Computed values

Formula & Symmetry & Theory & Result \\
\hline
BrI₆U₂ & P1 & r²SCAN+U & net spin moment (with spin-orbit coupling) 4.80 μB per formula unit \\
IrO₆Sr₂Ta & Fm3̄m & r²SCAN + SOC & valence spin splitting 0.00 meV; valence spin splitting coefficient α 0.00 eV Å; conduction spin splitting 0.00 meV; conduction spin splitting coefficient α 0.00 eV Å \\
CaGeS₂ & Pmc2₁ & r²SCAN + SOC & valence spin splitting 6 meV; conduction spin splitting 0.00 meV; conduction spin splitting coefficient α 0.23 eV Å \\
Bi₂O₂₁S₆ & P1̄ & r²SCAN+rVV10 & distance to the next valence band 0.00 eV \\